Sr₂ZrTaO₆ (201̄) surface in C2/m, monoclinic, half a plane of Zr termination above 2 O by DFT-r2SCAN -> surface energy σ 1.43 J/m2
Ba₂GeSe₂S₂ (010) surface in P2₁/m, monoclinic, Se termination above Ba₂GeS₂ by r2SCAN+rVV10 -> surface energy σ 0.43 J/m2
β-Ti₃Au (110) surface, half a plane of Au termination above Ti by DFT-r2SCAN -> surface energy σ 2.31 J/m2
Sr₈PtSi₂O₁₄ (001) surface in C2, monoclinic, SrO termination above O by DFT-r2SCAN -> surface energy σ 1.32 J/m2
La₂CrO₆ (310) surface in C2/c, monoclinic, O termination above 4 O by DFT-r2SCAN -> surface energy σ 0.60 J/m2
KOH·4H2O in P21/c, (11-1) surface, ending in O over KH3 by r2SCAN+rVV10 -> surface energy σ 0.29 J/m2
Ba2ZrS4 in I4/mmm, (110) surface, ending in half a plane of S over Ba2ZrS2 by r2SCAN+rVV10 -> surface energy σ 0.62 J/m2
Ba4P2O in Cmce, (001) surface, ending in half a plane of Ba over Ba by r2SCAN+rVV10 -> surface energy σ 0.59 J/m2